compound	space group	system	method	remark	energy of substitution [eV]
Hf3Zr2S9Se	P3m1	Cl atom occupying a S lattice site (Cl_S) (site 7 of 9), sublattice concentration 1/27	r2SCAN+rVV10	doubtful: it includes the strain energy of another functional's geometry	0.04
CrB-type SrGe	-	Ca atom occupying a Sr lattice site (Ca_Sr), sublattice concentration 1/16	SevenNet-0 (machine-learned potential)	-	-0.03
Y2WO6	P42/mnm	Ca atom occupying an Y lattice site (Ca_Y), sublattice concentration 1/8	PBEsol	doubtful	3.55
LaNi2In	P63/mmc	Ba atom occupying a La lattice site (Ba_La), sublattice concentration 1/8	HSE06	doubtful: it includes the strain energy of another functional's geometry	1.25
tetragonal YNbO4	I41/a	In atom occupying an Y lattice site (In_Y), sublattice concentration 1/8	HSE06	-	6.48
Ta2Si	I4/mcm	Ti atom occupying a Si lattice site (Ti_Si), sublattice concentration 1/8	MS-B86bl	doubtful: it includes the strain energy of another functional's geometry	3.01
Ti5Al2C3 MAX phase	-	Ru atom occupying an Al lattice site (Ru_Al), sublattice concentration 1/8	PBEsol	-	1.58
BeZnSe2	P-4m2	I atom occupying a Se lattice site (I_Se), sublattice concentration 1/16	SOGGA	doubtful: it includes the strain energy of another functional's geometry	2.38